First-principles data

We ran harmonic transition-state theory on r2SCAN+rVV10//rev-vdW-DF2 on the step N₂H₄* → NH₂NH* + H* on hfac-precovered Ir(211) (1.6 hfac/nm²) (1.82 nm² cell, hfac: hexafluoroacetylacetonate) (remark: the same calculation in rev-vdW-DF2 missed its lab check on clean surfaces' barriers; any barrier to entering the layer is left out) and found that its log10 of the reactive sticking coefficient at 300 °C, neglecting site blocking by the layer is 0.0.
When a Ga atom (bonded to 4 O; 3.42 Å from the defect) at interstitial H (charge -1; as a hydroxyl; nearest metals Ga at 2.4 Å, In at 2.6 Å, Ga at 2.6 Å, Ga at 2.9 Å and In at 3.2 Å) in amorphous oxide of In and Ga in the atomic ratio 1:5 is calculated with r2SCAN (remark: such values missed their lab check; a learned potential made the glass; metals trap two of the electrons, and in HSE06 such forms are almost never as stable as charge +1; includes a lasting rearrangement of the glass), the gallium-71 quadrupolar coupling C_Q is -9.7 MHz and the quadrupole asymmetry parameter η is 0.56.
We ran PBEsol on the band of the Zr-O stretch of OH bonded to Zr (mixed with the motion of the slab's own bonds; one mode per cell) at the reacting site after the step Zr-O-H* + HfCl4 → Zr-O-HfCl3* + HCl (earlier: ZrCl4 binds at O-H and loses Cl as HCl, then H2O replaces the grafted group's Cl with OH, releasing HCl (three times)) on α-cristobalite SiO2(101) with 4.9 single silanols per nm² (1.6 nm² cell) (remark: such values missed their lab check in r2SCAN+rVV10; the product may have lower forms; less sure, as it couples to atoms that were held) and found that its harmonic vibrational frequency is 638 cm-1.
We ran HSE06 on a substitutional chromium impurity at the aluminum site (Cr_Al) in ordered In₀.₅Al₀.₅P [P4̄m2, No. 115] (remark: a charge may not be stable; this method missed its lab check) and found that its lower end of the stable charge-state range is -2 e.
We ran rev-vdW-DF2 on the reaction Rh(acac)3* → Rh(acac)2* + acac* on Rh(211) precovered with 0.6 CH₃ per nm² (1.78 nm² cell, acac: acetylacetonate) (remark: this method missed its lab check on clean surfaces' barriers; DFT didn't follow the whole path; the clean surface's value is doubtful) and found that its ΔΔE_TS (covered − clean, each vs. gas phase) is -0.10 eV.
We ran r2SCAN (VASP) on As solute atom at an B lattice site, coherent TB on (111), in BAs [F4̄3m, No. 216] (rotation-type twin, total supercell charge 0) (remark: not checked against measurements) and found that its segregation energy at the site closest to the fault plane (negative = bound) is 0.052 eV, its E_seg at the most stable site near the fault, negative for binding is -0.261 eV and its change in the fault energy per 1% of sites (of the B sites, estimated for a dilute random solution) is 1.4 mJ/m².
When Be on Zr's site in monoclinic ZrO2 [P21/c] (charge -1, spin 1/2, about C1 symmetry, nucleus: O with 3 Zr at 2.10 to 2.20 Å and 1 O at 2.19 Å, 2.19 Å from the atom with the most spin) is calculated with DD-PBE0 on HSE06 geometries (remark: this charge is never the stable one), the a_iso(¹⁷O) is -52.1 MHz, the anisotropic part b of the ¹⁷O hyperfine interaction (A∥ = a_iso + 2b) is -53.1 MHz, the eQV_zz/h at the ¹⁷O nucleus is -5.73 MHz and the spin density integrated over the atom's Voronoi cell is 0.330 electrons.
We ran RPBE//rev-vdW-DF2 on HCl(ad) → Cl(ad) + H(ad) on the Si-terminated CoSi₂(111) slab pre-dosed with 5.4 N per nm² (A = 1.12 nm²) (remark: not checked against measurements; the surface itself rearranges; the layer rearranges into a lower form than its reference; an adsorbed state may be short-lived; only a state on top of the layer, and a chemisorbed one may have been missed; may include a further rebuilding of the surface; the layer is metastable) and found that its reaction energy relative to isolated adsorbed species, without coadsorbate interactions is -0.81 eV.
We ran B3LYP-D4/C-PCM on the aqueous cleavage of the Si-Si bond of SiH2-Si on an edge of a ten-atom cage cut from silicon and capped with H, as on a (100) face (a cluster model of silicon) by HF2⁻ with NH4⁺ (3 further explicit waters, etchant at 1 mol/L, its parts already together, associative path) (remark: this method missed its lab check; rough, as its top isn't a saddle; B3LYP-D4 and ωB97M-V disagree, so the saddle may be misplaced) and found that its ΔG at 25 °C from the lower to the upper of the two points defining the ωB97M-V barrier is 133.0 kJ/mol.
When a Ga atom (neighbours O at 1.80, 1.81 and 1.82 Å; H at 1.66 Å; nearest metal Ga at 3.06 Å; 1.66 Å from the defect) at an O vacancy holding one H (charge +1; as H on metal; the missing O was bonded to 3 Ga and 1 Zn; nearest metals Ga at 1.7 Å, Ga at 2.1 Å, Ga at 2.3 Å, Zn at 2.8 Å and Ga at 3.5 Å) in amorphous oxide of Ga and Zn in the atomic ratio 5:1 is calculated with r2SCAN (remark: such values missed their lab check; a learned potential made the glass), the gallium-71 quadrupolar coupling C_Q is 14.7 MHz and the quadrupole asymmetry parameter η is 0.57.
When Al(CH3)2Cl adsorbed on Al/Sc-terminated Al3Sc(111) precovered with 2.5 (MeCp) per nm² (2.03 nm² cell) is calculated with r2SCAN+rVV10//rev-vdW-DF2 (remark: the same calculation in rev-vdW-DF2 missed its lab check on clean surfaces; the surface itself rearranges; the layer rearranges into a higher form than its reference, and a lower one may exist; an adsorbed state may be short-lived; may include a further rebuilding of the surface; the clean surface's cell may differ in width), the adsorption energy penalty vs. the clean surface (positive = weaker binding) is 0.45 eV.
We ran RPBE at r2SCAN's lattice on a magnesium–carbon defect pair (Mg_Al–C_O) in alpha-Al₂O₃ [R3̄c, No. 167] (q = 0, point group C1) and found that its C–O bond length at the defect is 1.614 angstrom.
When an In atom (bonded to 5 O; to 6 O without the defect; 2.29 Å from the defect) at an O vacancy holding two H (charge 0; as two H on metals; the missing O was bonded to 3 In; nearest metals In at 2.2 Å, In at 2.3 Å, In at 2.4 Å, In at 3.2 Å and In at 3.2 Å) in In₂O₃ in the amorphous state is calculated with r2SCAN (remark: such values missed their lab check, which had only other elements; a learned potential made the glass), the ¹¹⁵In NMR quadrupolar coupling parameter C_Q is 270 MHz and the quadrupole asymmetry parameter η is 0.38.
When the decomposition of SiF₂CH₃* into SiFCH₃* and F* over Ni/Si-terminated NiSi(010) (lattice constants ordered b < a < c) is calculated with rev-vdW-DF2 (remark: this method missed its lab check), the E_a from the adsorbed reactant is 0.41 eV.
We ran PBEsol on rescaled r2SCAN geometries on the V_Ti–C complex in TiN [Fm3̄m, No. 225] (C coordinated by 1 N, host N off-site, including the vacancy formation energy, C supplied by CH₄ with H₂ given off, μ_Ti of elemental Ti) (remark: not checked against measurements) and found that its solution energy E_sol excluding zero-point energy is 9.40 eV and its solution energy including r2SCAN zero-point energy is 8.90 eV.
When Y migration by the vacancy mechanism in NbAl3 [I4/mmm] (on Al's site, paired with a vacancy of Al) is calculated with RPBE on r2SCAN geometries (remark: the same calculation in r2SCAN missed its lab check), the diffusion activation energy at constant vacancy concentration is 1.30 eV.
When an interfacial Si dangling bond (C₃ back-bonds) at nitrided SiO₂ on polar 4H-SiC (0.7 Å into the 4H-SiC from interface 1, the Si face, (0001), of 4H-SiC against nitrided SiO2, total charge 0, reaction: Si• + H2S → Si-SH + H) is calculated with r2SCAN+rVV10 (remark: one path at one site in one model; the bonds that change differ from those named; the end was held apart, and is no minimum; not checked against measurements), the E_FS − E_IS is 0.17 eV.
We ran one-shot HSE06 on r2SCAN+rVV10 orbitals and geometries on a freestanding (111)-oriented ZrO₂ thin film 6 cation layers thick, cut from the ferroelectric orthorhombic Pca2_1 phase (polar c axis, 1×2 cell, 2 OH⁻ on the P+ face and 2 H⁺ on the P− face, 2 La_Zr + 1 V_O per 92 Å² cell, La in the outermost cation layer of the P+ face) (remark: not checked against measurements) and found that its energy of solution of lanthanum from hexagonal La₂O₃, forming monoclinic ZrO₂ is -1.620 eV per La.
When SiH₄* → SiH₃* + H* on Ta-precovered, Si-terminated TaSi₂(101̄2) (17.7 Ta/nm²) (A = 1.53 nm²) is calculated with optB88-vdW//rev-vdW-DF2 (remark: the same calculation in rev-vdW-DF2 missed its lab check on clean surfaces' barriers; the layer has a lower arrangement that the search missed; the clean surface's value is doubtful), the ΔΔE_TS (covered − clean, each vs. gas phase) is -1.90 eV.
We ran RPBE//rev-vdW-DF2 on Al(CH₃)₃Cl* + WO₂Cl* → Al(CH₃)₂Cl* + WO₂(CH₃)Cl* on W(110) (remark: this method puts whole depositions too far uphill; a bond is so stretched that an adsorbate may be little more than its pieces) and found that its reaction energy relative to isolated adsorbed species, without coadsorbate interactions is -0.09 eV.
We ran LAK on r2SCAN geometries on an O atom (bonded to 2 In and 2 Zn; 3.42 Å from the defect) at interstitial H (charge +1; as a hydroxyl; nearest metals Zn at 2.4 Å, In at 2.8 Å, In at 2.8 Å, In at 2.9 Å and In at 3.2 Å) in amorphous oxide of In and Zn in the atomic ratio 2:1 (remark: such values missed their lab check; a learned potential made the glass) and found that its ¹⁷O C_Q is -1.92 MHz.
We ran LAK on r2SCAN geometries on an In atom (bonded to 5 O; 2.95 Å from the defect) at an O vacancy holding two H (charge +2; as one H on metal and a hydroxyl; the missing O was bonded to 2 In and 2 Zn; nearest metals Zn at 1.9 Å, In at 2.1 Å, Zn at 2.6 Å, In at 3.0 Å and In at 3.6 Å) in amorphous oxide of In and Zn in the atomic ratio 1:1 (remark: such values missed their lab check, which had only other elements; a learned potential made the glass) and found that its ¹¹⁵In NMR quadrupolar coupling parameter C_Q is -104 MHz.
When the band of the C-H stretch of CH2 bonded to three Ru (the lower in wavenumber of 2 such; one mode per cell) at the reacting site after the step Me* → CH2* + H* (earlier: Me is adsorbed alone) on bare (0001)-oriented Ru (simulation cell of 1.0 nm²) is calculated with PBEsol (remark: such values missed their lab check in r2SCAN+rVV10; the product may have lower forms), the harmonic vibrational frequency is 1875 cm-1.
We ran HSE06 ΔSCF on r2SCAN+rVV10 geometries on a C atom (in C8H13Pt; bonded to H, 2 C and Pt; one of 2 alike) of reacted Pt(MeCp)Me3 (split into C8H13Pt (on Ga and N) and CH3 (on Ga)) on bare, unpassivated (101̄0) GaN (1.01 nm⁻² coverage) (remark: its lab check passed, but had no case like this; other products may be lower) and found that its E_B(C 1s) (adsorbate-free surface E_vac = 0, calibrated to one experimental line) is 289.84 eV.